Calculated properties

CaHf4Zn5 (P4/mmm, no. 123) by DFT (r2SCAN) => lattice constant a 3.335 Å, unit-cell edge length c 16.77 Å, density ρ 9.624 g/cm^3, avg. NN distance r_NN 2.853 Å, shortest interatomic distance 2.789 Å
As2In6NP3 (Cm, no. 8) by PET-MAD-S 1.6 (machine-learned potential) => Hill shear modulus 30.13 GPa, isotropic Young's modulus in the Voigt–Reuss–Hill (VRH) scheme 78.71 GPa, Poisson's ratio ν_H in the Hill approximation 0.306, Vickers hardness (empirical model) 4.550 GPa, longitudinal wave velocity of the polycrystalline aggregate 4.504 km/s, isotropic aggregate V_S 2.380 km/s
CdI2-type palladium ditelluride, In dopant on a Pd site (InPd), substitution level 1/9 by SevenNet-l3i5 (machine-learned potential) => ΔE_sub 0.87 eV
Ti2HgBr4 (C2/m), neutral Br vacancy (site 2 of 2), 28-atom cell, from the pure elements by PET-OMat-S+D3(BJ) (machine-learned potential) => energy of formation 3.45 eV